{"formula": "N2O* → N2* + O* on Cp-precovered Rh(111) (1.9 Cp/nm²)", "case": "simulation cell of 1.57 nm² in the surface plane", "xc": "harmonic transition-state theory on RPBE//rev-vdW-DF2", "log10 k_b (s⁻¹ per site, unit coverages) at 300 °C": -8.5, "log10 of the reactive uptake coefficient at 300 °C, excluding site blocking by the layer": -4.8}